First-principles data

With DFT (r2SCAN), we obtain for P<sub>3</sub>S<sub>2</sub>SeY<sub>6</sub> in C2/m, monoclinic an elastic constant (C11) of 200 GPa, an elastic constant (C12) of 31.2 GPa, an elastic constant (C13) of 35.5 GPa, an elastic constant (C22) of 170 GPa, an elastic constant (C23) of 73.3 GPa and an elastic constant (C33) of 161 GPa.
Calculations on F<sub>6</sub>FeSn in P-1, triclinic with r2SCAN+U yield an elastic constant (C11) of 45.2 GPa, an elastic constant (C12) of -6.5 GPa, an elastic constant (C13) of 21.0 GPa, an elastic constant (C22) of 43.9 GPa, an elastic constant (C23) of 26.6 GPa and an elastic constant (C33) of 75.4 GPa.